Simulation summary

With HSE06 hybrid DFT, we obtain for AgAlSiSe4 in I-4, No. 82 a computed energy gap of 2.03 eV.
With r2SCAN+rVV10, we obtain for BiCoC3O3 in I41/amd a total magnetic moment per atom of 0.00 μB/atom.
Calculations on MnZr7Mo8O32 in P1, No. 1 with r2SCAN+U yield a formation energy of -2.76 eV atom⁻¹.
Calculations on a (131) slab of CaBi2 in Cmcm, No. 63 with r2SCAN+rVV10 yield a surface energy σ of 0.60 J m-2.
Calculations on Y5Ga2Sb2 in Cmce, No. 64 with r2SCAN meta-GGA yield a volume per atom of 26.8 Å^3/atom.
Calculations on Zr8NbSi7O32 in I-4 with PBE0 yield a volume per atom of 10.0 Å^3/atom.
With r2SCAN meta-GGA, we obtain for a (21-34) slab of AgSn2P in R-3m, No. 166 a work function Φ of 4.28 eV.
With r2SCAN meta-GGA, we obtain for YZrSn in P4/nmm, No. 129 a theoretical density of 6.29 g/cm3, a ΔE vs. competing phases of -12 meV atom⁻¹, a cohesive energy of the solid of 5.07 eV atom⁻¹ and a density of states at the Fermi energy of 0.62 per eV per atom.
With RPBE, we obtain for the (010) surface of β-ZrSi in Cmcm (slab: large) a RPBE adsorption energy of Cl of -2.08 eV.
Calculations on Ti2Nb3B6 in Cmmm, No. 65 with r2SCAN meta-GGA yield a formation energy of -0.92 eV atom⁻¹.
With r2SCAN+U, we obtain for Zn7Ni8FeO16 in R-3m a max. atomic moment of 3.44 Bohr magnetons, a magnetisation μ0M of 0.00 T and an energy gain of the FM state over the most stable alternative spin configuration of -21 meV per magnetic atom.
Calculations on a (211) slab of full-Heusler Cu2MnSn with r2SCAN meta-GGA yield a work function Φ of 4.32 eV.